DFT results

Compound; Symmetry; Theory; Result
hexagonal RbNaHo2O4; P-6m2, hexagonal; DFT (r2SCAN); static dielectric constant for point-charge screening 13.7
cubic NdB6 (neodymium hexaboride); Pm-3m, cubic; DFT (r2SCAN); "shear modulus G 120 GPa; modulus of elasticity 295 GPa"